Simulation summary

compound; symmetry; system; theory; remark; quadrupole coupling eQVzz/h of ⁴⁵Sc [MHz]
HfZrO4; Pc; Sc on Hf's site next to Sc on Hf's site, polar orthorhombic phase, Hf and Zr in alternate (001) planes, charge -1, spin 1/2, about C1 symmetry, nucleus: Sc with 7 O at 2.11 to 2.31 Å, part of the defect, 2.15 Å from the atom with the most spin; PBEsol on HSE06 geometries; "not checked against measurements; this charge is never the stable one; the sign means little, as η is near 1"; -10.1